Compound; Space group; System; Method; Remark; Ordinary R_H at 295 K (low-field limit, negative if electron-like) [×10⁻¹⁰ m³/C]
Nb3Al2C; P4132; r2SCAN structure; PBEsol + Boltzmann transport with a constant relaxation time; the same calculation in r2SCAN missed its lab check on Hall coefficients for a constant mean free path; -10.7